DFT results

compound	space group	system	experiment	method	remark	ΔE_f [eV atom⁻¹]
hexagonal TaMoS4	P-6m2	-	-	SCAN	doubtful: it includes the strain energy of another functional's geometry	-1.06
rhombohedral Pt3SnPbTeS	R3m	m/n superlattice, m = 2, n = 2	-	MACE-MPA-0 (machine-learned potential)	doubtful: it relaxed to a cell whose proportions differ from the given one's by over 8%	-0.28
monoclinic Fe2CoNiB4	Pm	m/n superlattice, m = 2, n = 2	-	DFT-PBE	-	-0.35
TaNbSe2Te2	P3m1	-	-	rev-vdW-DF2	-	-0.60
SnGeSTe	Pmc21	-	-	rev-vdW-DF2	-	-0.26
tetragonal SrO2	I4/mmm	-	formation enthalpy = -633.5 kJ/mol (tetragonal, 298 K)	DFT-PBEsol	-	-1.98
YAuGe	P63mc	-	-	r2SCAN+rVV10	doubtful: it includes the strain energy of another functional's geometry	-0.95
monoclinic HfTiWMoSi4	Pm	m/n superlattice, m = 2, n = 2	-	PET-MAD-S 1.6 (machine-learned potential)	doubtful: it relaxed to a cell whose proportions differ from the given one's by over 8%	-0.28
monoclinic IrPtNi2GeSi3	Pm	m/n superlattice, m = 1, n = 1	-	DFT-PBEsol	-	-0.61
V2CAs	P63/mmc	-	-	DFT-PBEsol	-	-0.63
hexagonal Ti4P2IBr	P-6m2	m/n superlattice, m = 1, n = 1	-	revTPSS	-	-0.80
monoclinic NbWGeSi3	Cm	-	-	MS2	doubtful: it includes the strain energy of another functional's geometry	-0.26
cubic perovskite MgRbF3	Pm-3m	-	-	DFT-PBEsol	doubtful: it includes the strain energy of another functional's geometry	-3.42
tetragonal TaNbS2F4	P4/mmm	m/n superlattice, m = 1, n = 1	-	PET-MAD-S 1.6 (machine-learned potential)	-	-2.24
tetragonal PbSnSSe	P4/mmm	-	-	DFT (LDA)	-	-0.51
SbNbC2	-	sheet	-	SCAN	doubtful: it includes the strain energy of another functional's geometry	0.59
trigonal HfZrBr3Cl3	P31m	m/n superlattice, m = 1, n = 1	-	PBE+D3(BJ)	-	-1.73
hexagonal TiMoGe2	P-6m2	-	-	WC	-	-0.31
Sn2Ge2TeSSe2	Pm	1 + 1 superlattice	-	MS2	doubtful: it includes the strain energy of another functional's geometry	-0.27
tetragonal Sn2Pb2Se2TeS	P4/mmm	m/n superlattice, m = 2, n = 2	-	SCAN	doubtful: it includes the strain energy of another functional's geometry	-0.40
Nb6IrAu	P-4m2	2 + 2 superlattice	-	DFT (LDA)	-	-0.27
monoclinic Sn4TeSeS6	C2	m/n superlattice, m = 2, n = 2	-	DFT-r2SCAN	-	-0.38
monoclinic ScAlIn2N4	P2/m	m/n superlattice, m = 1, n = 1	-	PET-OMat-S (machine-learned potential)	-	-0.55
Fe2MnCoPd2Ni2	Pmmm	1 + 1 superlattice	-	DFT-PBEsol	-	0.02
trigonal ZnHgSTe	P3m1	-	-	PET-MAD-S 1.6 (machine-learned potential)	-	-0.45
trigonal TaNbCN	P3m1	m/n superlattice, m = 1, n = 1	-	DFT-PBEsol	-	-0.84
SnSe2	-	2D sheet	-	PBE+D3(BJ)	-	-0.27
trigonal NbWAl10	P312	m/n superlattice, m = 1, n = 1	-	LAK	-	-0.22
MnP-type PdGe	Pnma	-	-	PET-OMAD-S (machine-learned potential)	-	-0.52
monoclinic LiCuClBr	Pm	m/n superlattice, m = 1, n = 1	-	DFT (LDA)	-	-1.21
tetragonal MgCdTe2	P-4m2	-	-	PET-OMat-S (machine-learned potential)	-	-0.67
tetragonal WSi2	I4/mmm	-	formation enthalpy = -0.32043 eV/atom (298 K)	DFT (LDA)	-	-0.44